compound	system	method	remark	ΔE_f, charge state +2 [eV]
interstitial oxygen near the interface between amorphous HfO₂ and the underlying amorphous In₃GaZn₂O₈	4.3 Å into the amorphous In3GaZn2O8 from interface 2, bonded to 1 In + 2 O at charge +2, bonded to 3 In + 1 Zn at charge -2, Fermi level at the VBM of amorphous In3GaZn2O8, against O2 molecules	HSE	one site in one model; not converged with the cell's size; its depth differs with its charge; not checked against measurements	-0.26